Simulation summary

crystal, symmetry, system, functional, remark, result
a-In-Zn-O (cation ratio In:Zn = 5:1), -, "O atom (neighbours Zn at 1.99 Å (which has 4 O), In at 2.11 Å (6 O), In at 2.12 Å (5 O); 3.23 Å from the defect) at an O vacancy (charge 0; the missing O was bonded to 3 In and 1 Zn; nearest metals In at 2.0 Å, In at 2.2 Å, In at 2.5 Å, Zn at 3.3 Å and In at 3.5 Å)", r2SCAN with a full core hole, such values missed their lab check; a learned potential made the glass; it may ionize in a larger cell, shift of the onset of the O K-edge absorption (relative to the same atom without the defect) -0.35 eV; shift of the centroid of the O K-edge absorption (relative to the same atom without the defect) 0.29 eV
adsorbate-free cubic-phase TaN(100) with structural distortion, -, "surface Ta atom (bonded to 5 N, and to O of the adsorbate; 0.1 Å below the adsorbate-free surface's top heavy atom; one of 4 alike) beside intact adsorbed RuO4, 0.65 nm⁻² coverage", r2SCAN ΔSCF on r2SCAN+rVV10 geometries, "its lab check passed, but had no case like this; the thin slab distorts; the surface is metastable, as it has a lower form; partly dissociated, with a bond stretched by over 18%; may be in another magnetic state; the slab is probably too thin, so it may be 0.4 eV off; a bond of the surface opens", core-level Ta 4f7/2 binding-energy shift (relative to the substrate's own line) 0.44 eV; initial-state part of the Ta 4f7/2 shift (relative to the substrate's own line) -0.02 eV; final-state (screening) part of the Ta 4f7/2 shift (relative to the substrate's own line) 0.46 eV
a shorted capacitor of tetragonal (P4mm) BaTiO3 (001) on SrO-ended SrRuO3(001) and under Pt(001), -, "17 cation planes thick, ending in TiO2, cubic perovskite SrRuO3 and fcc Pt strained to fit the film, abrupt single-domain model, polarized away from the top interface, reached by spontaneous reversal from the opposite polarity, at the interface that the polarization points away from", r2SCAN+rVV10, not checked against measurements, distance from the film's outermost cations to the electrode's first plane 2.15 Å; buckling of the electrode's first plane 0.00 Å; Bader charge of the nearer half of the electrode 0.40 e/nm²; mean Bader charge of the film's outermost O -1.14 e; greatest height of the film's O beyond its outermost cations 0.04 Å
gas-phase dissociative ionization e⁻ + Co(CO)(NO)(PMe3) → Co(CO)(PMe3) + NO⁺ + 2 e⁻, -, -, r2SCAN-D4//ωB97X-D3(BJ), not checked against measurements, thermochemical threshold energy at 0 K 12.17 eV
theta-Al2O3, -, "Al-site Hf (Hf_Al), S = 1/2 center of charge 0 and roughly Cs symmetry, on the Al site coordinated by 6 O at 1.93 Å on average", DD-PBE0 on HSE06 geometries, -, net spin on all the Al atoms 0.21 electrons; net spin on all the Hf atoms 0.44 electrons; net spin on all the O atoms 0.35 electrons
short-circuited metal-ferroelectric-metal capacitor of P4mm KNbO3(001) with LaO-terminated LaNiO3(001) as the metal, -, "17 cation planes thick, ending in NbO2, cubic perovskite LaNiO3 strained to fit the film, started as one domain, polarity named as it started", RPBE on r2SCAN+rVV10 geometries, "not checked against measurements; the film split into two opposed domains, so its polarization and field are only means; sensitive to the k-mesh; carriers spilled into the film in r2SCAN+rVV10, so barriers and fields reflect a pinned band edge, not the interface; rough, as the potential in the film isn't linear", out-of-plane electric field in the film (negative if it opposes the polarization) -0.1 MV/cm
amorphous indium gallium zinc oxide with an atomic ratio of In:Ga:Zn = 5:1:3, -, "O atom (of a hydroxyl; neighbours Ga at 1.91 Å (which has 5 O), Zn at 2.00 Å (4 O), Zn at 2.10 Å (5 O); H at 1.102 Å; 1.1 Å from the defect) at interstitial H (charge -1; as a hydroxyl; nearest metals Ga at 2.3 Å, Zn at 2.4 Å, In at 2.7 Å, Zn at 2.8 Å and In at 2.9 Å)", LAK on r2SCAN geometries, "such values missed their lab check; a learned potential made the glass; it may ionize in a larger cell; metals trap two of the electrons, and in HSE06 such forms are almost never as stable as charge +1; includes a lasting rearrangement of the glass", quadrupole coupling C_Q of ¹⁷O 2.92 MHz; field-gradient asymmetry η 0.37
"thermal-mode ALD Ni on Ni(111) (precursor: Ni(CH2CHCH2)2, co-reactant: N2H4)", -, "doses: 10 Pa for 2 s then 100 Pa for 10 s, with 5 s purges", a mean-field microkinetic model on RPBE//rev-vdW-DF2 (worse than guessing on published processes), "this model missed its lab check; the model has no sink for the precursor's carbon, so any that stays limits growth; saturation is unsure, as dense layers rebuild the surface; no growth of Ni; that may be false, as this functional puts deposition too far uphill", net Ni growth per cycle (100 °C) 0.00 atoms/nm²; net Ni growth per cycle (200 °C) 0.00 atoms/nm²; net Ni growth per cycle (300 °C) 0.019 atoms/nm²; net Ni growth per cycle (400 °C) 0.046 atoms/nm²
bare Rh(111) surface, -, "O atom (bonded to C; O-C 1.15 Å; one of 2 alike) of intact adsorbed dicobalt hexacarbonyl tert-butylacetylene, 1.01 nm⁻² coverage", r2SCAN ΔSCF on r2SCAN+rVV10 geometries, "not checked against measurements; partly dissociated, with a bond stretched by over 18%; at best metastable, as a reacted form is lower", "initial-state part of the O 1s shift (relative to O bonded to C in gaseous CCTBA, after adding the adsorbate-free surface's work function) -0.15 eV"
3-atom Re cluster on the bare m-HfO2(-111) surface, -, no chemical reaction with the support, r2SCAN+rVV10, this method missed its lab check; rests on an intact structure that is metastable against reacting with the surface; the flat form isn't level, energy of the heaped or upright form less the flat-lying form 0.21 eV
"O vacancy with 2 neighboring O replaced by 2 N, near the a-Al2O3/a-InGaZnO4 interface", -, 5.1 Å from interface 1 on the amorphous Al2O3 side, TASK, one site in one model; the glass itself may hold the carrier; the defect moves or rebonds away from this site; an unsure charge correction; the same calculation in HSE06 missed its lab check, transition level above valence band of amorphous InGaZnO4 (+6/+5) 0.26 eV
amorphous Ga-Zn oxide (Ga:Zn = 5:1), -, "12 Zn atoms, defect-free, quenched sample 5", DFT (r2SCAN), not checked against measurements; a learned potential made the glass, "mean initial-state Zn 1s binding-energy shift (of the 10 bonded to 4 O, relative to the mean of all) -0.02 eV"
clean (2×2)-reconstructed InAs(111)B surface, -, "reaction In(CH3)3(g) → In(CH3)2* + CH3* (dissociative adsorption) at two atoms of one trimer (bare As and bare As), A = 1.92 nm² per surface cell", r2SCAN+rVV10, not checked against measurements, "adsorption energy before reaction (negative if bound) -0.68 eV; reaction energy (from the separated reactants to the product, at the best site found) -1.30 eV"
non-crystalline InGaZnO4 carrying 6.9 OH per nm² of surface, -, "N atom (in C11H24N3Zr; bonded to 2 C and Zr, and to Ga of the surface) of reacted ZrCp(NMe2)3 (turned into C11H24N3Zr (with H from the slab, on Ga and O)), 0.86 nm⁻² coverage", PBEsol ΔSCF on r2SCAN+rVV10 geometries, "not checked against measurements; one small patch, and a learned potential made the glass; the surface is metastable, as it has a lower form; other products may be lower", "core-level N 1s binding-energy shift (relative to N bonded to 2 C and Zr in gaseous ZrCp(NMe2)3, a mean over 3 such atoms) 0.80 eV"
bulk SnF4, I4/mmm, etch reaction SnF4(s) + C2H6(g) → SnF3(C2H5)(g) + HF(g), RPBE//r2SCAN+rVV10, only r2SCAN+rVV10 has a lab check's verdict, overall reaction energy per atom removed 0.57 eV
monoclinic ZrO2, -, "N-N pair (N_O–N_O), charge +3, spin 1/2, on the O site with 3 Zr at a mean 2.09 Å and the O site with 3 Zr at a mean 2.09 Å, about C1 symmetry, nucleus: O with 4 Zr at 2.15 to 2.27 Å, 2.99 Å from the atom with the most spin", hybrid DFT (HSE06), "the sign means little, as η is near 1", quadrupole coupling eQVzz/h of ¹⁷O -0.52 MHz; field-gradient asymmetry η 0.97
gas-phase silylation Ni(dmap)2 + Si2H6 → Ni(SiH3)(dmap) + SiH3OCH(CH2N(CH3)2)(CH3), -, dmap: 1-dimethylamino-2-propoxide, ωB97X-D3(BJ), -, Ni-Si distance (new bond in the first product) 2.36 Å; Ni-Si Mayer bond order (new bond in the first product) 0.93; Hirshfeld charge on the Ni in the first product 0.25 e; Si-O distance (new bond in the second product) 1.66 Å; Si-O Mayer bond order (new bond in the second product) 1.21; Hirshfeld charge on the Si in the second product 0.32 e
pristine rutile GeO2(110) after adsorption of 1.9 HBr/nm², -, surface area of 1.07 nm² per cell, r2SCAN+rVV10, sensitive to the slab's thickness, number of broken back bonds in the cell 0
elementary step N2H4* → NH2NH* + H* on (CH3)3CN-covered Mo(321) with 3.0 preadsorbed (CH3)3CN per nm², -, in-plane cell area 1.67 nm², RPBE//rev-vdW-DF2, the layer rearranges into a lower form than its reference; the layer has a lower arrangement that the search missed; the search may have missed a lower arrangement of the layer, reverse activation barrier from the separately adsorbed products 1.60 eV
amorphous indium gallium zinc oxide with an atomic ratio of In:Ga:Zn = 1:2:1, -, "Ga atom (bonded to 4 O; 3.33 Å from the defect) at an O vacancy holding one H (charge +1; as H on metal; the missing O was bonded to 1 In and 2 Ga; nearest metals Ga at 1.8 Å, Ga at 2.2 Å, In at 3.3 Å, In at 3.4 Å and Ga at 3.5 Å)", HSE06 on r2SCAN geometries, such values missed their lab check; a learned potential made the glass, quadrupole coupling C_Q of ⁷¹Ga 20.9 MHz
"MgZnO2(Pmc21):Hf_Mg 12.5%, 2.6×10²¹ cm⁻³", -, "ordered alloy, periodic neutral dopants, undoped r2SCAN lattice parameters, site sym. m, w/o SOC", HSE06 on r2SCAN geometries, not checked against measurements; the host is distorted throughout the cell, computed gap between the doped cell's filled and empty bands (at the sampled k-points) 1.630 eV
zinc blende Al0.75Sc0.25N co-doped with 2.08% Zn and 2.08% Zr on the cation sites, -, "fully relaxed Al34Sc12ZrZnN48 supercell, one special quasi-random structure", DFT-LDA, not checked against measurements, energy relative to the wurtzite phase 102.5 meV per formula unit
Al3Zr, "I4/mmm, No. 139", "freestanding 2.8 nm thick membrane with (001) surface orientation, made, D0_23, 19-layer slab, both surfaces Al-terminated, cut 2.14 Å above the underlying Al/Zr layer, T = 300 K, transport along [010]", PBEsol on rescaled r2SCAN geometries, not checked against measurements, ballistic conductance per width 16.8 G₀/nm; ballistic conductance per cross-sectional area 0.467 ×10¹⁵ S/m²; ratio to the bulk's ballistic conductance per area 1.06; ratio to the bulk's conductivity (at the same constant relaxation time) 0.957
product complex formed when Sc(N(CH3)2)3 is silylated by SiH4 in the gas phase to Sc(N(CH3)2)2(SiH3) and HN(CH3)2, -, 2S+1 = 1, ωB97X-D3(BJ), -, H-N distance (bond that the reaction forms) 1.02 Å; H-N Mayer bond order (bond that the reaction forms) 0.94